{"compound": "W2MoVTe8", "space_group": "P3m1", "system": "-0.75% biaxial strain in the (0001) plane", "method": "HSE06", "net moment [μB per atom]": 0.08}